Calculated properties

Formula  Symmetry  Case  Theory  Result  experiment
Ag2ZnSnS3Te  P1  point defect I_Te, 1 in 5  DFT (r2SCAN)  cell length a 5.696 angstrom; b lattice parameter 5.690 angstrom; c-axis length 7.331 angstrom; average nearest-neighbor distance at the 4-coordinate dopant site 2.978 angstrom; relative variation of the volume per atom 0.890 %  -
Ir3Si  I4/mcm  -  DFT (r2SCAN)  cell length a 5.244 angstrom; c-axis length 7.979 angstrom  a = 5.222, c = 7.934 Å (SeTl type)
Ir3Ni5Si8  Cm  -  DFT (r2SCAN)  cell length a 11.71 angstrom; b lattice parameter 6.710 angstrom; c-axis length 5.248 angstrom  -
SbSeCl  -  S substituting for Se in a sheet, 1 in 10  DFT-PBEsol  cell length a 3.906 angstrom; b lattice parameter 13.43 angstrom; distance between the outermost atomic planes 3.338 angstrom; average nearest-neighbor distance at the 3-coordinate dopant site 2.602 angstrom; relative change in area per atom -0.353 %  -
MgPtO3  R3c  point defect In_Mg, 1 in 8  DFT (r2SCAN)  cell length a 5.197 angstrom; c-axis length 13.83 angstrom; average nearest-neighbor distance at the 6-coordinate dopant site 2.158 angstrom; relative variation of the volume per atom 2.440 %  -
HfSnS2Te2  Cm  Se substituting for Te (site 3 of 3), 1 in 12  DFT (r2SCAN)  cell length a 13.95 angstrom; b lattice parameter 7.435 angstrom; c-axis length 7.962 angstrom; average nearest-neighbor distance at the 3-coordinate dopant site 2.756 angstrom; relative variation of the volume per atom -0.758 %  -
ordered Ga0.5Al0.5As0.25Sb0.75  Pm  point defect Ge_Ga (site 4 of 4), 1 in 8  DFT (r2SCAN)  cell length a 8.681 angstrom; b lattice parameter 4.264 angstrom; c-axis length 11.97 angstrom; average nearest-neighbor distance at the 4-coordinate dopant site 2.656 angstrom; relative variation of the volume per atom 0.574 %  -
NbNi3Se4  P-43m  -  DFT (r2SCAN)  cell length a 5.518 angstrom  -
Bi3Te2Se2  C2/m  -  DFT-PBEsol  cell length a 14.06 angstrom; b lattice parameter 4.355 angstrom; c-axis length 7.403 angstrom; conventional unit cell angle β 94.36 °  -
Zn4S3Te  R3m  -  hybrid DFT (HSE06)  cell length a 3.964 angstrom; c-axis length 77.86 angstrom  -
HfNiP  P-6m2  Cu substituting for Ni, 1 in 12  DFT (r2SCAN)  cell length a 3.726 angstrom; c-axis length 3.587 angstrom; average nearest-neighbor distance at the 3-coordinate dopant site 2.186 angstrom; relative variation of the volume per atom 0.216 %  -
Hf4Co7Ge6  Im-3m  point defect Ni_Ge, 1 in 12  DFT (r2SCAN)  cell length a 7.763 angstrom; average nearest-neighbor distance at the 5-coordinate dopant site 2.476 angstrom; relative variation of the volume per atom -0.621 %  -